DFT results

## Ge(001)-(2×1):H, reaction Cl(g) + H* → HCl(g) (abstraction by a radical) at a surface Sn atom next to Ge, 2.56 nm² slab cell
HSE06-D3(BJ)//r2SCAN+rVV10 with a ωB97M-V cluster correction results
remark: not checked against measurements
reaction energy (from the separated reactants to the separated products): -1.69 eV
reaction energy (from the separated reactants to the adsorbed products, before desorption): -1.87 eV
desorption energy of the gaseous product: 0.19 eV

## uncovered (111) face of iridium, band of the umbrella of CH3 bonded to C (one mode per cell) at the reacting site before the step Et* + H* → C2H6 (earlier: C2H6 dissociates at a bond to H), lateral cell size 1.0 nm²
DFT (PBEsol) results
remark: not checked against measurements
infrared intensity (per cell, field normal to the surface): 0.9 km/mol

## a-In–Ga–Zn–O with cation ratio In:Ga:Zn = 3:1:1, O atom (bonded to 3 In and 1 Ga; 2.84 Å from the defect) at an O vacancy holding two H (charge +2; as one H on metal and a hydroxyl; the missing O was bonded to 4 In; nearest metals In at 2.1 Å, In at 2.5 Å, In at 2.6 Å, In at 3.1 Å and In at 3.7 Å)
r2SCAN meta-GGA results
remark: not checked against measurements; a learned potential made the glass; without the cell's charged background, about 0.2 eV higher per unit of positive charge; with the core hole its sign may differ
initial-state O 1s binding-energy shift (relative to its element's mean in the defect-free film): 0.53 eV
initial-state O 1s binding-energy shift (relative to the same atom without the defect): 0.08 eV

## S diffusion along the Σ3(112)[1-10] symmetric tilt GB in bcc Mo
r2SCAN meta-GGA results
remark: this method missed its lab check
energy of the substitutional S above the most stable state of S there: 0.00 eV
energy of the S interstitial or interstitialcy above the most stable state of S there: 0.93 eV